Calculated properties

nickeline (NiAs), at 15 GPa / DFT (PBEsol) / lattice parameter along the a axis: 3.504 angstrom / unit-cell parameter c: 4.817 angstrom / crystallographic density D_x: 8.662 g cm⁻³ / mean distance to the closest neighbouring atom: 2.355 angstrom / shortest As nearest-neighbour distance: 2.355 angstrom / distance from As to its farthest first-shell neighbor: 2.355 angstrom [experiment: NiAs (hexagonal, P63/mmc) at ambient pressure: density 7.57 g/cm³; NiAs (nickeline, P63/mmc) at ambient pressure: a = 3.619, c = 5.025 Å]
CrTiPSb in P3m1, at 2 GPa / DFT (PBEsol) / theoretical band gap: 0.0 eV
Li₂NiCuO₄ in #119 / PET-OMat-S (machine-learned potential) (remark: without LO-TO splitting) / highest-frequency Γ mode without LO–TO splitting: 552 cm^-1
Mo₃C₂P in #155 / DFT (PBE) / lattice parameter along the a axis: 5.279 angstrom / unit-cell parameter c: 8.843 angstrom / crystallographic density D_x: 8.003 g cm⁻³ / mean distance to the closest neighbouring atom: 2.247 angstrom / shortest P nearest-neighbour distance: 2.335 angstrom / distance from P to its farthest first-shell neighbor: 2.335 angstrom
HfTlAlP₂ in #115 / PET-OMAD-S (machine-learned potential) / elastic tensor component C11: 30.64 GPa / elastic tensor component C12: 40.40 GPa / elastic tensor component C13: 19.63 GPa / elastic tensor component C33: 50.81 GPa / elastic tensor component C44: -0.87 GPa
AlInN2 in Cmmm, on the lattice of ScInN2 / DFT (PBEsol) (remark: doubtful) / ε_∞ (isotropic average): 9.242 / direction-averaged n(0): 3.040
rhombohedral CsGeI₃ / DFT (r2SCAN) / hole effective mass (harmonic mean over directions): 0.203 m0
GaAl₂PAs₂ in #8 / SevenNet-0+D3(BJ) (machine-learned potential) / volume per atom: 22 Å³ per atom
Ru₆Ir in #164, +0.8% biaxial strain in the (10-10) plane / DFT (PBEsol) / volume per atom: 14 Å³ per atom
Ti₃TaAl₈ in #44, +1% biaxial strain in the (010) plane / DFT (PBEsol) / lattice parameter along the a axis: 3.969 angstrom / unit-cell edge length b: 3.915 angstrom / unit-cell parameter c: 24.43 angstrom / crystallographic density D_x: 4.727 g cm⁻³ / mean distance to the closest neighbouring atom: 2.723 angstrom / shortest Ta nearest-neighbour distance: 2.739 angstrom
Ta2O5 in Cmmm, -1% uniaxial strain along [010] / DFT (PBEsol) / strain-induced change in total energy: 1.179 meV atom⁻¹ / uniaxial stress (tension positive): -2.761 GPa
Ba₂Si₃Ge in #5 / DFT (PBEsol) / electronic density of states near the Fermi level (within about 0.4 eV): 0.331 states/eV per atom
Hf₃Zr₃WN₇ in #107 / DFT (PBE) / electronic density of states near the Fermi level (within about 0.4 eV): 0.371 states/eV per atom
Cd₂SSe in #31 / DFT (PBEsol) / crystallographic density D_x: 5.268 g cm⁻³ / mean distance to the closest neighbouring atom: 2.551 angstrom / lattice parameter along the a axis: 4.214 angstrom / unit-cell edge length b: 7.314 angstrom / unit-cell parameter c: 6.870 angstrom / Cd-site bond length averaged over the 4 nearest neighbours: 2.582 angstrom
CsSrBr₃ in #62, +2% biaxial strain in the (001) plane / DFT (PBE) / electron effective mass: 0.36 m0
Zn₃HgTe₄ in #215, P-42m order / MACE-MPA-0 (machine-learned potential) / energy per atom referenced to the P4̄3m atomic arrangement: -0.001 meV atom⁻¹
Ga₃AlP₃As in #8, -3% uniaxial strain along [010] / HSE06@PBE / theoretical E_g^dir: 2.205 eV
WSiC₂ in #115 / DFT-LDA / electronic density of states near the Fermi level (within about 0.2 eV): 0.667 states/eV per atom / average v_F: 4.028 10⁵ m/s
MoCr₃Si₄ in #146 / DFT (PBE) / theoretical band gap: 0.0 eV
CsICl2 in R-3m / DFT (PBE) / lowest Γ-point phonon frequency excluding acoustic modes (imaginary reported as negative): 34.51 cm^-1
RbCu₄S₃ in #123 / DFT (PBE) / lattice parameter along the a axis: 3.951 angstrom / unit-cell parameter c: 9.557 angstrom / crystallographic density D_x: 4.851 g cm⁻³ / mean distance to the closest neighbouring atom: 2.484 angstrom / shortest Rb nearest-neighbour distance: 3.483 angstrom / distance from Rb to its farthest first-shell neighbor: 3.951 angstrom [experiment: a = 3.928, c = 9.43 Å (KCu4S3 type, single crystal, X-ray diffraction), density 4.975 g/cm³ (tetragonal, X-ray density)]
MoFe₂Al in #139 / MACE-MPA-0 (machine-learned potential) (remark: doubtful) / G_VRH: 88.56 GPa / aggregate Young's modulus Y (VRH): 233.3 GPa / Poisson's ratio (Hill): 0.317 / speed of sound (longitudinal, polycrystalline): 6.534 km s⁻¹ / speed of sound (shear waves, polycrystal): 3.383 km s⁻¹ / elastic Debye temperature θ_D: 484.7 K
TiWN in #129 / PET-OMAD-S (machine-learned potential) / volume per atom: 12 Å³ per atom
MnSO₄ in #63, spins alternating (001) planes / DFT (PBE) / magnetization M: 0.0 Bohr magnetons per atom